1. HfSnS4 [P-3m1, trigonal]: DFT (LDA) hole effective mass (harmonic mean over directions) 0.770 m_0